Calculated properties

When Mg-doped monoclinic HfO2 (P21/c) with 3.12% of cation sites doped, charge-compensating O vacancies on 1.56% of O sites and uncompensated O vacancies on a further 1.56% (fully relaxed, single Hf31MgO62 SQS) is calculated with r²SCAN+rVV10 (remark: not checked against measurements), the average clamped static dielectric constant is 17.1, the mean optical dielectric constant is 4.67, the lowest eigenvalue of the clamped static dielectric tensor is 14.2, the intermediate principal clamped static permittivity ε^S is 17.8 and the highest principal static relative permittivity at constant strain is 19.2. We ran LDA on (Y, Al) co-substituted perovskite BaTiO3 (1 Y on Ba sites and 1 Al on Ti sites per 8 formula units) (one SQS model, zero stress, Cm phase, pseudocubic setting a ≤ b ≤ c, monodomain state at 0 K, mechanically clamped) (remark: the same calculation in r2SCAN+rVV10 missed its lab check; the cell is polar, so this may be a frozen ferroelectric's response) and found that its mean static dielectric constant ε_0 is 146, its static relative permittivity along the a axis is 195, its static relative permittivity along the b axis is 195 and its static permittivity ε_c is 49.2. When perovskite SrTiO3 with 2 Na substituting for Sr and 1 O vacancy per 8 formula units (lowest-energy config. found, stress = 0, SG P1, pseudocubic a ≤ b ≤ c, single domain, 0 K, const. strain) is calculated with PBEsol (remark: the same calculation in r2SCAN+rVV10 missed its lab check; a very soft mode makes the permittivity uncertain along one axis; the cell is polar, so this may be a frozen ferroelectric's response; its symmetry isn't settled; omits the quantum motion that keeps real SrTiO3 non-polar), the mean static dielectric constant ε_0 is 256, the static relative permittivity along the a axis is 530, the static relative permittivity along the b axis is 131 and the static permittivity ε_c is 107. We ran HSE06 on tetragonal ZrO2:Y,W (P42/nmc, 6.25% Y and 3.12% W relative to all cations) (fully relaxed, single Zr29Y2WO64 SQS) (remark: the same calculation in r2SCAN+rVV10 missed its lab check) and found that its average clamped static dielectric constant is 40.3, its lowest eigenvalue of the clamped static dielectric tensor is 21.9, its intermediate principal clamped static permittivity ε^S is 45.1 and its highest principal static relative permittivity at constant strain is 53.8. When monoclinic (P21/c) ZrO2 with Al on 3.12% of the cation sites and Cl on 1.56% of the anion sites (stress-free, one quasi-random Zr31AlO63Cl cell) is calculated with r²SCAN, the average clamped static dielectric constant is 19.9, the lowest eigenvalue of the clamped static dielectric tensor is 16.7, the intermediate principal clamped static permittivity ε^S is 20.7 and the highest principal static relative permittivity at constant strain is 22.3. When (Na, Nb) co-substituted perovskite BaTiO3 (1 Na on Ba sites and 1 Nb on Ti sites per 8 formula units) (one SQS supercell relaxed to zero stress, R3m symmetry, a_pc ≤ b_pc ≤ c_pc, monodomain, fixed-strain response at T = 0 K) is calculated with LDA (remark: the same calculation in r2SCAN+rVV10 missed its lab check; the cell is polar, so this may be a frozen ferroelectric's response), the mean static dielectric constant ε_0 is 79.8, the static relative permittivity along the a axis is 79.8, the static relative permittivity along the b axis is 79.8 and the static permittivity ε_c is 79.8. When Eu-doped monoclinic HfO2 (P21/c) with Eu on 18.8% of cation sites and charge-compensating vacancies on 4.69% of O sites (fully relaxed, single Hf26Eu6O61 SQS) is calculated with HSE06, the average clamped static dielectric constant is 17.0, the lowest eigenvalue of the clamped static dielectric tensor is 15.1, the intermediate principal clamped static permittivity ε^S is 17.4 and the highest principal static relative permittivity at constant strain is 18.3. When (La, Li) co-doped rutile TiO2 (2 Ti-site La and 2 interstitial Li in 8 f.u.) (lowest-energy configuration found, relaxed to zero stress, space group P1, ideal rutile axes with a ≤ b, single domain at 0 K and constant strain) is calculated with LDA (remark: the same calculation in r2SCAN+rVV10 missed its lab check; the rutile cell is partly reconstructed; another form of the cell is lower in this method; undoped rutile TiO2 comes out much too soft), the mean static dielectric constant ε_0 is 20.4, the static relative permittivity along the a axis is 21.4, the static relative permittivity along the b axis is 20.6 and the static permittivity ε_c is 19.1. When (Lu, H) co-doped rutile TiO2 (1 Ti-site Lu and 1 interstitial H in 16 f.u.) (lowest-energy configuration found, relaxed to zero stress, space group P1, ideal rutile axes with a ≤ b, single domain at 0 K and constant strain) is calculated with PBEsol (remark: the same calculation in r2SCAN+rVV10 missed its lab check; the rutile cell can't hold a distortion that may lower it; the cell is polar, so this may be a frozen ferroelectric's response; undoped rutile TiO2 comes out much too soft), the mean static dielectric constant ε_0 is 232, the static relative permittivity along the a axis is 162, the static relative permittivity along the b axis is 207 and the static permittivity ε_c is 327. We ran r²SCAN+rVV10 on tetragonal P42/nmc ZrO2 with Sc substituting 12.5% of the cation sites and charge-compensating vacancies on 3.12% of the O sites (0% biaxial strain relative to the polar phase's (111) plane, lowest-energy orientation for this phase, one Zr28Sc4O62 SQS cell) (remark: this method missed its lab check) and found that its average clamped static dielectric constant is 40.8, its static ε_zz at fixed strain, z along the film normal and the fourfold axis at about 55° to z is 37.6, its lowest eigenvalue of the clamped static dielectric tensor is 20.9, its intermediate principal clamped static permittivity ε^S is 48.3 and its highest principal static relative permittivity at constant strain is 53.0. When the P21/c monoclinic phase of HfO2 with Mg dopants on 6.25% of cation sites and Nb co-dopants on 12.5% (fully relaxed, single Hf26Nb4Mg2O64 SQS) is calculated with r²SCAN, the average clamped static dielectric constant is 19.1, the lowest eigenvalue of the clamped static dielectric tensor is 15.7, the intermediate principal clamped static permittivity ε^S is 19.9 and the highest principal static relative permittivity at constant strain is 21.9.